Computed values

Within DFT (LDA), the (112̄0) facet of InSn₂Te₃ (space group P3̄m1) (film thickness 8.8 Å) is found to have an ionization energy of 4.69 eV.
A neutral Al monovacancy (2-fold site) in Al₃Co (space group P4₂/mnm) (32-atom simulation cell) was studied in DFT (PBEsol), where its N(E) within ~0.4 eV of EF equals 0.344 states/eV per atom.
An Ag substitutional on Ru in Al₂Ru (space group I4/mmm) (1 out of 16) was studied in TM (remark: doubtful: it includes the strain energy of another functional's geometry), where its substitution energy equals 2.57 eV.
Ge substituting for S (3-fold site) in chalcostibite CuSbS2 (space group Pnma) (1 in 16) was studied in DFT (LDA) (remark: doubtful: it includes the strain energy of another functional's geometry), where its substitution energy equals 2.01 eV.